Computed values

[AM05] disilicon carbide [No. 44], neutral Si vacancy defect (next to 4 Si), Si-rich limit, 30-atom supercell (remark: doubtful: it includes the strain energy of another functional's geometry): defect formation energy = 0.8 eV
[PBE] bismuth oxysulphide [No. 139], neutral S vacancy defect, vs. pure elements, 25 atoms/cell (remark: doubtful: it includes the strain energy of another functional's geometry): defect formation energy = 2.5 eV
[PET-OMat-S (machine-learned potential)] L12 MnZn₃, neutral H interstitial, Mn-rich limit, 32-atom supercell (remark: not the ground state): defect formation energy = 0.8 eV
[PBE+D3(BJ)] NbWSe₃Te [No. 156], neutral W vacancy defect, vs. pure elements, 24 atoms/cell: defect formation energy = 4.5 eV
[r²SCAN] TaNbP2 [Cm], neutral Ta interstitial, 36-atom cell, from the pure elements: defect formation energy = 6.2 eV
[PBE] stishovite (silicon(IV) oxide) [No. 136], neutral O vacancy defect, Si-rich limit, 24-atom supercell: defect formation energy = 2.3 eV
[PBE] ordered Mg₀.₅Zn₀.₅O [No. 166], neutral O vacancy defect (next to 6 Mg), vs. pure elements, 32 atoms/cell: defect formation energy = 6.6 eV
[LAK] AlSb [F-43m], neutral Al-on-Sb antisite, 32-atom cell, Al-rich (remark: doubtful: it includes the strain energy of another functional's geometry): defect formation energy = 2.1 eV
[LDA] In3GaO6 [R3], neutral In vacancy (site 3 of 3), 40-atom cell, from the pure elements (remark: doubtful: it includes the strain energy of another functional's geometry): defect formation energy = 9.2 eV
[SevenNet-0 (machine-learned potential)] ordered CdS₀.₄Se₀.₂Te₀.₄ [No. 8], neutral S vacancy defect (site 1 of 2), vs. pure elements, 30 atoms/cell: defect formation energy = 2.5 eV
[PBEsol] ScAl₃O₆ [No. 8], neutral O vacancy defect (next to 1 Al and 2 Sc), vs. pure elements, 30 atoms/cell: defect formation energy = 6.5 eV
[PET-MAD-S 1.6 (machine-learned potential)] ordered Ta₀.₅Nb₀.₅SSe, neutral Ta vacancy defect in a sheet, vs. pure elements, 36 atoms/cell: defect formation energy = 3.6 eV
[PBE] Nb2CN [Imm2], neutral N vacancy, 32-atom cell, from the pure elements: defect formation energy = 3.2 eV
[PBE] Ga₄NP₃ [No. 115], neutral antisite P on the N sublattice, vs. pure elements, 32 atoms/cell: defect formation energy = -1.0 eV
[PBEsol+D3(BJ)] ordered Hg₀.₈Zn₀.₂Te [No. 8], neutral Te vacancy defect (site 1 of 5), vs. pure elements, 30 atoms/cell (remark: doubtful: it includes the strain energy of another functional's geometry): defect formation energy = 3.6 eV
[PBE] ScNi₂Si₂ [No. 139], neutral antisite Ni on the Si sublattice, vs. pure elements, 25 atoms/cell: defect formation energy = 1.5 eV
[r²SCAN] TiNbC2 [R-3m], neutral C vacancy, 28-atom cell, from the pure elements (remark: doubtful: it includes the strain energy of another functional's geometry): defect formation energy = 0.5 eV
[MS2] YScTa₂O₈ [No. 3], neutral O vacancy defect (next to 1 Sc, 1 Ta and 1 Y), vs. pure elements, 24 atoms/cell (remark: doubtful: it includes the strain energy of another functional's geometry): defect formation energy = 6.9 eV
[PET-OMat-S (machine-learned potential)] ordered Ge₀.₂Si₀.₈C [No. 119], neutral C self-interstitial, vs. pure elements, 50 atoms/cell: defect formation energy = 5.4 eV
[SevenNet-0+D3(BJ) (machine-learned potential)] ordered Mg₀.₂₅Cd₀.₂₅Zn₀.₅S [No. 156], neutral Cd vacancy defect, 32-atom supercell at +1.5% equibiaxial strain parallel to (0001), pure elements as reservoirs: defect formation energy = 3.1 eV
[PBEsol] lithium hexafluoromanganate(IV) [No. 136], neutral Li vacancy defect, vs. pure elements, 36 atoms/cell: defect formation energy = 6.1 eV
[PBEsol] ordered Hf₀.₅Zr₀.₅SiO₄ [No. 119], neutral antisite Zr on the Si sublattice (site 1 of 2), vs. pure elements, 36 atoms/cell: defect formation energy = 1.7 eV
[PBE] Si4Ge3Sn [Pm], neutral Si vacancy (site 3 of 4), under +0.75% of biaxial strain in the (100) plane (on the ordered crystal's own axes), 32-atom cell, from the pure elements: defect formation energy = 1.2 eV
[r2SCAN+D3(BJ)-ATM] ordered In₀.₂₅Ga₀.₇₅Sb [No. 38], neutral Sb vacancy defect (next to 4 Ga), vs. pure elements, 32 atoms/cell: defect formation energy = 3.5 eV